* surface of amorphous HfO2, initially clean, with HF adsorbed at an areal density of 0.8 nm⁻², lateral cell area of 1.20 nm²: r²SCAN+rVV10 (remark: one patch of a glass that a learned potential made) number of broken back bonds in the cell 0.0